formula & space group & functional & remark & heat of formation [eV/atom] \\
\hline
ordered Hf0.5Ti0.5Ge2 & Amm2 & AM05 & - & -0.52 \\
Ag2MgSnS3Se & Cm & LDA+SOC & doubtful: it includes the strain energy of another functional's geometry & -0.54 \\